r2SCAN+rVV10 gives the cubic Rb2Se(111)/cubic Si(111) interface, lattice match 2 a minimum distance across the interface d_min of 2.34 Å.

r2SCAN+rVV10 gives P63/mmc InSe(0001) on Ia-3 Y2O3(110) an interfacial work of separation of 0.381 J/m², a minimum distance across the interface d_min of 2.97 Å and a dipole potential step across the interface of 0.349 eV.

r2SCAN+rVV10 predicts that the TaN(11-20) (P-6m2)/cubic ZrO2(110) interface (remark: this method failed a lab check: work of separation) has an interfacial work of separation of 3.25 J/m².

r2SCAN+rVV10 with HSE06 band edges predicts that a film of rhombohedral RbTmS2(10-14) on tetragonal CuInSe2(110) (remark: 4f levels left out) has a barrier height for holes going from RbTmS2 to CuInSe2 of -1.12 eV and a barrier height for electrons going from CuInSe2 to RbTmS2 of 1.32 eV.